Computed values

We ran PBEsol on Pd5ZrSc4(110) surface in P4/mmm, No. 123 (4.6 Å thin film) and found that its DOS within ~0.2 eV of E_F is 0.878 states/eV per atom.

When Ag3Zr4 in I4/mmm, No. 139 is calculated with PBEsol, the DOS within ~0.2 eV of E_F is 0.575 states/eV per atom, the G_H is 45.30 GPa, the aggregate Young's modulus Y (VRH) is 120.5 GPa, the elastic stiffness coefficient c11 is 165.1 GPa, the elastic stiffness coefficient c12 is 85.99 GPa and the elastic stiffness coefficient c13 is 106.3 GPa.